Computed values

PET-OMat-S (machine-learned potential) run on TiTa3Nb2N6 [No. 155] finished: lowest Γ-point phonon frequency excluding acoustic modes (imaginary reported as negative) = 160.4 cm⁻¹
GGA-PBEsol run on Sr2ScNbO6 [No. 225] finished: lowest Γ-point phonon frequency excluding acoustic modes (imaginary reported as negative) = -158.3 cm⁻¹, mean clamped-ion dielectric constant = 4.960, n∞ (orientational average) = 2.227, birefringence (ne − no) = 0.000
r2SCAN meta-GGA run on ZnHgO2 [No. 15], (001) plane strained biaxially by -4.5%, remaining dimensions unchanged finished: lowest Γ-point phonon frequency excluding acoustic modes (imaginary reported as negative) = 41.13 cm⁻¹, mean clamped-ion dielectric constant = 6.255, n∞ (orientational average) = 2.501
GGA-PBEsol run on CdSn4SeTe4 [No. 107] finished: lowest Γ-point phonon frequency excluding acoustic modes (imaginary reported as negative) = -41.27 cm⁻¹